Simulation summary

CZr (Fm-3m), Zn impurity, Δμi ≤ 0 and vacancy E_f ≥ 0 as the only bounds on the rich limits, no limits from other compounds; r²SCAN (remark: this method missed its lab check); Zr-rich equilibrium activation enthalpy of diffusion via V_C, with its most stable site as the zero of energy 3.15 eV; equilibrium Ea for C-vacancy-assisted diffusion from the ground-state site, C-rich 4.30 eV
CHf (Fm-3m), Al impurity, Δμi ≤ 0 and vacancy E_f ≥ 0 as the only bounds on the rich limits, no limits from other compounds; optB86b-vdW on r²SCAN geometries (remark: the same calculation in r2SCAN missed its lab check); Hf-rich equilibrium activation enthalpy of diffusion via V_C, with its most stable site as the zero of energy 3.07 eV; equilibrium Ea for C-vacancy-assisted diffusion from the ground-state site, C-rich 7.32 eV